[r²SCAN+rVV10] AuCu3-type ThSn₃: magnetic moment = 0.0 μB/atom
[r²SCAN+rVV10] rhombohedral Ba₂Zn₂I in R3̄m: magnetic moment = 0.0 μB/atom
[r²SCAN+rVV10] tetragonal KBaBi₂O₆ in I4̄2m: magnetic moment = 0.0 μB/atom
[r²SCAN] LiBe2BS4 in I-42m: magnetic moment = 0.0 μB/atom
[r²SCAN] monoclinic Cs₂H₆TeO₆Cl₂ in P2₁/c: magnetic moment = 0.0 μB/atom
[r²SCAN] cubic ThPaAl₄ in F4̄3m: magnetic moment = 0.0 μB/atom
[r²SCAN] monoclinic TaNCl in P2₁/m: magnetic moment = 0.0 μB/atom
[r²SCAN] monoclinic LiTbMo₂O₈ in C2 (remark: 4f moments left out): magnetic moment = 0.0 μB/atom
[r²SCAN] rhombohedral La₃URu₃ in R3c: magnetic moment = 0.0 μB/atom
[r²SCAN+rVV10] orthorhombic KF·2H₂O in Pmc2₁: magnetic moment = 0.0 μB/atom
[GGA-PBEsol] tetragonal PtZnGe in P4₂/mmc: magnetic moment = 0.0 μB/atom
[r²SCAN] CsNaLiCl3 in Imm2: magnetic moment = 0.0 μB/atom
[r²SCAN] InTaO3 in R-3: magnetic moment = 0.0 μB/atom
[r²SCAN+rVV10] cubic BiAs in Fm3̄m: magnetic moment = 0.0 μB/atom
[r²SCAN+rVV10] monoclinic CsRbLi₆S₄ in Cm: magnetic moment = 0.0 μB/atom
[r²SCAN] cubic SrAgAu₄ in F4̄3m: magnetic moment = 0.0 μB/atom
[r²SCAN] orthorhombic Cu₃Si₅P₈ in Pmm2: magnetic moment = 0.0 μB/atom
[r²SCAN] Zr4V3O9(PO4)3(P2O7) in P-1: magnetic moment = 0.0 μB/atom
[r²SCAN] tetragonal Sc₇Zr₈Al₅ in P4/m (remark: the magnetic order is undecided): magnetic moment = 0.1 μB/atom
[r²SCAN] tetragonal Ba₂InO₃Cl in P4/nmm: magnetic moment = 0.0 μB/atom
[HSE06+D3] orthorhombic KNaTe in Pnma: magnetic moment = 0.0 μB/atom
[r²SCAN+rVV10] monoclinic Hf₃TiN₂Cl₄ in Pm: magnetic moment = 0.0 μB/atom
[GGA-PBEsol] SrCaPt in Pnma: magnetic moment = 0.0 μB/atom
[r²SCAN] tetragonal TaSiSb in P4/nmm: magnetic moment = 0.0 μB/atom